Calculated properties

r²SCAN predicts that a free-standing 0.38 nm thick (110) film of NiSi2 in Fm-3m (2 atomic layers) (remark: not checked against measurements) has a formation energy per atom relative to the parent bulk crystal at 0 K of 0.581 eV per atom and an effective surface energy γ_eff at 0 K (excess energy per nominal area) of 1.36 J m-2. ωB97M-V/SMD//B3LYP-D4 gives Si–Si oxidation in SiH2(OH)–Si(SiH3)3 (Si cluster model) by CH3COOOH(aq) (extra explicit H2O: 3, etchant: 1 mol/L, reaction type: multistep oxidation) (remark: this method missed its lab check) an electronic energy change on forming the reactant complex from the isolated reactants of -43.5 kJ/mol, a relative electronic energy of TS1 (Si–O formation and H transfer, separated reactants set to zero) of 6.8 kJ/mol, a ΔE_el(separated reactants → intermediate adduct) of -5.6 kJ/mol, an electronic energy of the second transition state relative to the separated reactants (Si-O forms, Si-Si breaks and O-O breaks) of 7.5 kJ/mol and a ΔE_elec of the product complex vs. separated reactants of -556.5 kJ/mol. r2SCAN-D4//ωB97X-D3(BJ) gives the reactant complex of the gas-phase reaction Ru(C2H5)Cp(CO) + Si(OH)2(OSiH3)2 → RuH(OSi(OH)(OSiH3)2)(C2H5)Cp(CO) (singlet; second reactant: a molecular model of a geminal silanol; surface modeled: silica) (remark: not checked against measurements) an enthalpy at 298 K with respect to the infinitely separated reactants of -42.2 kJ/mol. r2SCAN+rVV10 gives the reaction Si-C + HBr → Si-Br + H-C of one molecule with one Si-C bond in hydrogenated amorphous SiCN with 39 atomic percent hydrogen (simulated as Si36N22C28H54) (at one 1.87 Å bond picked for a low product, with the attacked Si bonded to 1 H, 1 N and 2 C, and the leaving C to 4 Si at angles of 104°, 108° and 129° to the bond) (remark: this method missed its lab check on reaction energies; the glass is a bond-switching model) a net reaction energy E_rxn (reference: molecule in vacuum and empty glass matrix, negative values favorable) of -1.58 eV. optB88-vdW//r2SCAN+rVV10 predicts that the reaction MoOF4 → MoOF3* + F* (opening one of the surface's Si-Si bonds) on Si(100)-(2×1), with one H on each dimer atom (1.18 nm² cell) (remark: not checked against measurements) has an energy of the adsorbed products relative to the separated reactants of -0.53 eV. r2SCAN ΔSCF predicts that F on O's site next to Si on Hf's site in monoclinic HfO2 in P21/c (charge -1, on the O site with 4 Hf at 2.14 to 2.25 Å, atom: Si with 3 O at 1.75 to 1.81 Å, part of the defect) (remark: such values missed their lab check; the frozen core may make Si's shifts 10 to 20% too large) has a Si 2p core-level shift with respect to Si_Hf in the 0 charge state of -3.19 eV, an initial-state contribution to the Si 2p core-level shift relative to substitutional Si on the Hf site in charge state 0 of -2.97 eV and a Si 2p XPS shift due to final-state effects (referenced to silicon substituting for hafnium in the 0 charge state) of -0.22 eV. transition-state theory on r2SCAN+rVV10 predicts that the reaction HfCl4 → HfCl3* + Cl* at a full inhibitor layer of methanethiol (bound by MeSH → CH3S* + ½ H2; 8.1 per nm²) on clean W(110) surface (10 Pa gas pressure, 1.48 nm² cell) (remark: not checked against measurements; a product has no bond to the surface, and might desorb; other bonds change too; the inhibitors move aside, over an unknown barrier; with estimated vibrations) has a log10 of the backward rate constant (s⁻¹) at 250 °C of 11.5. ωB97M-V without VV10//ωB97X-D3(BJ) gives gaseous TaF5(NMe3) (name: pentafluoro(trimethylamine)tantalum) (remark: not checked against measurements) a mean static electronic polarisability of 12.9 Å^3. PBEsol on HSE06 geometries gives the (N_O + C_O) complex in corundum (aluminum oxide) (charge 0, spin 1/2, about C1 symmetry, nucleus: O with 3 Al at 1.79 to 1.86 Å, 2.56 Å from the atom with the most spin) a Fermi contact hyperfine coupling a_iso of ¹⁷O of -11.1 MHz, an anisotropic ¹⁷O hyperfine coupling constant b (A∥ = a + 2b) of -6.97 MHz, a ¹⁷O nuclear quadrupole coupling e²Qq/h of 1.79 MHz and an integrated spin magnetization in the atom's Voronoi volume of 0.045 electrons. rev-vdW-DF2//r2SCAN+rVV10 gives adsorbed H2S on the hydroxylated (001) surface of monoclinic ZrO2, with 7.5 bridging OH groups per nm² (molecularly adsorbed at 0.93 per nm²) (remark: not checked against measurements) an adsorption energy (negative if bound) of -0.48 eV. r²SCAN predicts that a single O2 molecule in an interstitial position in low-density (4.75 g/cm³) amorphous InGaZnO4 (site by a void, relaxed structure for q = 0: triplet O2, r(O–Zn) = 2.45 Å at one end, no O–metal bond at the other) (remark: a learned potential made the glass; not checked against measurements, and a related check on crystals missed; one site in one model; includes a lasting rearrangement of the glass; in a larger cell the conduction band may take its electrons) has an effective correlation energy U_eff of 0.69 eV. r2SCAN+rVV10 gives Sb-substituted wurtzite AlN (16.7% cation-site substitution) (zero pressure, single Al40Sb8N48 SQS realization, lowest switching path found with all atoms free to move independently, 48 f.u.) (remark: the saddle is unconfirmed) a volume per cation site at the transition state of 22.98 Å^3, a c/a ratio in the transition-state geometry of 1.673 and a computed energy band gap (at the transition state) of 0.79 eV. transition-state theory on rev-vdW-DF2//r2SCAN+rVV10 predicts that the reaction Hf(NMe2)4 → C8H23HfN4* + H* (by C-H scission; Hf(NMe2)4 = tetrakis(dimethylamido)hafnium) at a full inhibitor layer of bis(dimethylamino)dimethylsilane (bound by SiMe2(NMe2)2 → SiC6H17N2* + ½ H2; 1.9 per nm²) on clean Ru(0001) surface (10 Pa gas pressure, 1.57 nm² cell) (remark: not checked against measurements; assumes that the H is carried off; the inhibitors move aside, over an unknown barrier; with estimated vibrations) has a lg(r_net / s⁻¹) per site, competing pathways excluded, T = 150 °C of -14.8, a lg(r_net / s⁻¹) per site, competing pathways excluded, T = 250 °C of -13.3 and a lg(r_net / s⁻¹) per site, competing pathways excluded, T = 350 °C of -12.2. PBEsol + Landauer transport gives the Σ19 (331)[1-10] symmetric tilt grain boundary in CsCl-type RhAl (remark: the same calculation in r2SCAN missed its lab check on pure metals' clean boundaries) an area-specific resistance of 3.61 fΩ m², a mean electron reflectivity of 60.7 % and a G/A (Landauer) of 0.1682 ×10¹⁵ S/m². ωB97M-V/SMD//B3LYP-D4 with 12 explicit outer waters predicts that the aqueous equilibrium [Cu(C6H5N3)(H2O)5]²⁺ ⇌ [Cu(C6H4N3)(H2O)4]⁺ + H2O + H⁺ (ligand, in any protonation state: benzotriazole) (remark: this method missed its lab check; the method's mean absolute error on like measurements is 1.6 log units) has a dissociation constant (pKa, 25 °C) of 4.6 and a Δ_rG⦵(25 °C) of 26.3 kJ/mol. ωB97M-V/C-PCM//B3LYP-D4 predicts that Si-O bond breaking by the HF/H3O⁺ pair in the water-solvated Si(CH3)2(OH)-OSiH3 cluster model of a low-dielectric-constant organosilicate (adduct-free direct pathway, 1 M etchant as a preformed complex, 3 added explicit waters) (remark: this method missed its lab check; the change with temperature is unreliable) has a log10(k_Eyring/s⁻¹) per bond at 80 °C with 1 mol/L pre-associated etchant of -2.2. ωB97M-V//ωB97X-D3(BJ) (ωB97X-V for some structures) gives the addition channel of the gas-phase MoOCl3 + BH3 reaction leading to MoH(BH2O)Cl3 (remark: not checked against measurements) an enthalpy change of the reaction at 298 K of -80.4 kJ/mol, a Gibbs free energy of reaction at 100 °C and 1 bar of -18.9 kJ/mol, a Gibbs free energy of reaction at 200 °C and 1 bar of -2.5 kJ/mol, a Gibbs free energy of reaction at 300 °C and 1 bar of 13.8 kJ/mol and a Gibbs free energy of reaction at 400 °C and 1 bar of 29.9 kJ/mol. r2SCAN+rVV10 predicts that Cr on W's site beside O on Se's site in free-standing monolayer 2H-WSe2 has a charge state with the lowest formation energy at midgap E_F of 0.00 e. r²SCAN predicts that an O atom (bonded to 4 Zn at 1.89 to 2.08 Å) in amorphous indium-zinc oxide (1:3 In:Zn) (melt-quench model no. 2, without defects) (remark: such values missed their lab check; a learned potential made the glass) has a C_Q(¹⁷O) of -1.87 MHz and a quadrupolar asymmetry parameter η_Q of 0.70. r2SCAN+rVV10 predicts that substitutional Y on the Hf site with a paired O vacancy at the 180° domain boundary on the (100) plane in polar Pca2₁ HfO2 (with tetragonal displacements continuing across the wall and no slip of the polar layers, defect associate of charge +1 occupying (0, 0, 0) and (0.25, -0.25, 0.25) in reduced coordinates of the nonpolar parent, 3-fold coordinated oxygen site, 51 Å² of wall per associate) (remark: not checked against measurements; the defect changes its form as the wall passes; a layer can be half reversed, so the wall's places are only nominal; the wall slides freely from some places; the fixed cell favours places midway through a step; the wall is held partway through a step, so it depends on the defects' spacing; uncorrected for its images' field, which can attract the wall) has an E_b to the domain wall (positive if attractive) of 0.565 eV. CCSD(T)//ωB97X-D3(BJ) gives the gas-phase ionizing electron–NbH5 collision yielding H + NbH4⁺ + 2e with the ion in a rearranged structure (remark: not checked against measurements) a minimum energy thermochemically required for the reaction at 0 K of 10.16 eV. PBEsol ΔSCF on r2SCAN+rVV10 geometries predicts that an F atom (bonded to B; accepting an H bond from O; one of 2 alike) of intact adsorbed BF3 on 4H-SiC(0001):OH (all top Si atoms singly terminated) (at a coverage of 1.02/nm²) (remark: its lab check passed, but had no case like this; an idealized termination) has a F 1s binding energy (referenced to the vacuum level of the adsorbate-free surface, calibrated to one measured line) of 691.13 eV. ωB97X-D3(BJ) gives gaseous Ru(C4H6)(CO)2⁺ (doublet, cation of: (butadiene)dicarbonylruthenium) a ZPE of 2.908 eV. GGA-PBEsol gives the 180° ferroelectric domain wall parallel to (100) in the polar orthorhombic (Pca2_1) phase of Zr0.75Hf0.25O2 (with the tetragonal pattern reversed and the polar layers in register, cations ordered with one Hf in each 12-atom cell) (remark: not checked against measurements) a wall energy of 233.5 mJ/m², a domain-wall propagation barrier for one step of the whole wall, O crossing the cation plane of 50.7 mJ/m² and a ΔP across the domain wall (oxygen crossing the cation plane) of 133.2 μC/cm². GGA-PBEsol predicts that wurtzite-type ZnO ((0001) thin film under +3% epitaxial strain, equal biaxial, single domain) (remark: not checked against measurements; may be wrong, to judge by measurements) has an out-of-plane d33,f of a substrate-clamped film of 10.74 pm/V. PBEsol (partly with r2SCAN force constants) + T-matrix and Boltzmann transport gives Se on N's site in beta-Si3N4 in P63/m (2c (on the threefold axis) N site, charge +1, no free-carrier scattering, 1e20 defects/cm³) (remark: the same calculation in r2SCAN missed its lab check on dopants that give free carriers; the defect's scattering is probably a little low; this method makes the pure crystal's conductivity far too high) a mean phonon-defect scattering rate at 2 THz (force-constant perturbation only) of 0.32 ns⁻¹, a mean phonon-defect scattering rate at 3 THz (force-constant perturbation only) of 2.9 ns⁻¹, a mean phonon-defect scattering rate at 4 THz (force-constant perturbation only) of 6.5 ns⁻¹, a mean phonon-defect scattering rate at 6 THz (force-constant perturbation only) of 130 ns⁻¹, a mean phonon-defect scattering rate at 8 THz (force-constant perturbation only) of 110 ns⁻¹ and a mean phonon-defect scattering rate at 12 THz (force-constant perturbation only) of 97 ns⁻¹. ωB97M-V/SMD//B3LYP-D4 predicts that Si–O bond scission in aqueous Si(OSiH3)2(OH)-OSiH3, a molecular model of SiO2, by H2O with the aid of H3PO4 (3 additional explicit water molecules, 1 M etchant, associative mechanism) (remark: this method missed its lab check) has an electronic energy change on forming the reactant complex from the isolated reactants of -35.8 kJ/mol, an electronic energy of the first saddle point (Si–O bond formation) measured from the separated reactants of -13.3 kJ/mol, a ΔE_el(separated reactants → intermediate adduct) of -15.6 kJ/mol, a relative electronic energy of TS2 (Si–O scission with 2 H transfers, separated reactants = 0) of 8.1 kJ/mol and a ΔE_elec of the product complex vs. separated reactants of -38.1 kJ/mol. transition-state theory with Eckart tunneling on PW6B95-D3(BJ)//ωB97X-D3(BJ) gives the insertion SiF4(g) + SiH2(g) → SiH2FSiF3(g) (remark: the same calculation in ωB97M-V missed its lab check on rates; may be far slower at low pressure) a log10 of the bimolecular rate constant in cm³/(molecule·s) at 100 °C (high-pressure limit) of -13.9, a log10 of the bimolecular rate constant in cm³/(molecule·s) at 200 °C (high-pressure limit) of -13.6, a log10 of the bimolecular rate constant in cm³/(molecule·s) at 300 °C (high-pressure limit) of -13.4 and a log10 of the bimolecular rate constant in cm³/(molecule·s) at 400 °C (high-pressure limit) of -13.2. r²SCAN gives titanium nitride in Fm-3m, cubic (constant hydrostatic P = −2 GPa, tension ∥ [111], other σ_ij relaxed, σ and ε referenced to the state under P alone) (remark: past the first instability in r2SCAN) an ε_trans (⊥ load, ⊥ [1-10]) at ε_axial = +30% of -3.5 %, an ε_trans (⊥ load, ⊥ [1-10]) at ε_axial = +32.5% of -3.5 %, an ε_trans (⊥ load, ⊥ [1-10]) at ε_axial = +35% of -3.5 %, an ε_trans (⊥ load, ⊥ [1-10]) at ε_axial = +37.5% of -3.5 %, an ε_trans (⊥ load, ⊥ [1-10]) at ε_axial = +40% of -3.6 % and an ε_trans (⊥ load, ⊥ [1-10]) at ε_axial = +42.5% of -3.6 %. rev-vdW-DF2//r2SCAN+rVV10 gives the reaction IrCl2(PMe3)* + PMe3(g) → IrCl2(PMe3)2* at the added Ir atom (originally bonded to 3 Ir) on Ir(111) slab with an adatom (periodic surface cell, 1.59 nm² in area) (remark: not checked against measurements; a state may be metastable) an energy change on ligand uptake of -2.03 eV. optB88-vdW//PBE0-D3(BJ) predicts that the gas-phase reaction Al(N(CH3)2)2F → Al(N(CH3)2)(CH3N)F + CH3 (remark: not checked against measurements) has a reaction enthalpy Δ_rH at T = 298 K of 350.0 kJ/mol. PBE0-D3(BJ)/SMD//B3LYP-D4 gives the aqueous cleavage of the Ge-O bond of Ge(OH)3-OSi(OH)3 (a cluster model of SiGe's oxide) by acid hydrolysis with H3O⁺ (3 further explicit waters, etchant at 1 mol/L, associative path) (remark: this method missed its lab check; probably too high, as the hydronium must stay beside the bond) a Gibbs energy of activation at 25 °C taken as the largest increase from the reactants or any preceding minimum of 62.9 kJ/mol and a per-bond log10 TST rate (rate in s⁻¹) for 1 M etchant at T = 25 °C of 1.8.